Crystal & Symmetry & Case & Functional & Result \\
\hline
Chevrel-phase UMo6S8 & - & biaxial ε_∥ = +3%, (10-10) plane & PBEsol+D3(BJ)-ATM & density of states within about 0.4 eV of the Fermi level 0.567 states/eV per atom; spin polarisation near the Fermi level 69.46 % \\
Ca2LaIn9 & I4/mmm & I4/mmm ordering, 67% unlike pairs & mTASK & density of states within about 0.4 eV of the Fermi level 0.448 states/eV per atom \\
H6NiO3F3 & R3m & - & DFT-PBEsol & density of states within about 0.4 eV of the Fermi level 0.201 states/eV per atom; spin polarisation near the Fermi level 98.08 % \\
MoPdS4 & P21/c & using the MoPdSe4 cell parameters & mBEEF & density of states within about 0.4 eV of the Fermi level 0.592 states/eV per atom \\
Mo2W2PdPt7 & Pmm2 & +1.5% biaxial strain in the (001) plane, other dimensions held & BEEF-vdW & density of states within about 0.4 eV of the Fermi level 0.606 states/eV per atom \\
Nb6PdGa & P-3 & - & SCAN+rVV10 & density of states within about 0.4 eV of the Fermi level 0.946 states/eV per atom \\
CrAsSiO & Pmmn & up-up-down-down spin configuration & DFT-PBEsol & density of states within about 0.4 eV of the Fermi level 0.304 states/eV per atom; largest spin moment on one atom 3.333 μB; energy relative to the parallel start -57.45 meV per Cr atom \\
Pt3Ni2CuAl6 & Cmmm & biaxial ε_∥ = -2.25%, (001) plane & DFT-PBEsol & density of states within about 0.4 eV of the Fermi level 0.367 states/eV per atom; energy relative to the unstrained cell 2.610 meV/atom; mean in-plane stress, positive in tension -1.554 GPa \\